| Crystal | Symmetry | Case | Functional | Remark | Maximum zone-center phonon frequency (no LO-TO splitting) [1/cm] |
|---|---|---|---|---|---|
| tetragonal InCuBe2Te4 | I-42m, No. 121 | - | GGA-PBEsol | without LO-TO splitting | 457 |
| trigonal Al2Ca2S5 | P-3m1, No. 164 | - | rev-vdW-DF2 | without LO-TO splitting | 570 |
| orthorhombic PdTl2F3I | Amm2, No. 38 | - | SevenNet-l3i5 (machine-learned potential) | without LO-TO splitting | 414 |
| orthorhombic Pd2Ni3Co5 | Amm2, No. 38 | - | SevenNet-0 (machine-learned potential) | without LO-TO splitting | 284 |
| orthorhombic MoV2Ge6 | C222, No. 21 | - | PET-OMAD-S (machine-learned potential) | without LO-TO splitting | 282 |
| Li2SiTe3 | Imm2 | - | MACE-MPA-0 (machine-learned potential) | without LO-TO splitting | 360 |
| triclinic C12H4F4Cl2O2 | P-1, No. 2 | at 4 GPa | rVV10 | without LO-TO splitting | 3168 |
| Fe4CoPdAu2 | I4/mmm | - | PET-OMat-S (machine-learned potential) | without LO-TO splitting | 224 |
| orthorhombic SnZn5Ru6 | Cmmm, No. 65 | - | PET-OMat-S (machine-learned potential) | without LO-TO splitting | 245 |
| SrRhH6 | R-3m | - | SevenNet-0 (machine-learned potential) | without LO-TO splitting | 1830 |
| CaSnSb2O8 | C2/m | - | GGA-PBEsol | doubtful: it relaxed to a cell whose proportions differ from the given one's by over 8%; without LO-TO splitting | 748 |
| rhombohedral Ag2KAsCl6 | R-3, No. 148 | - | PET-MAD-S 1.6 (machine-learned potential) | without LO-TO splitting | 254 |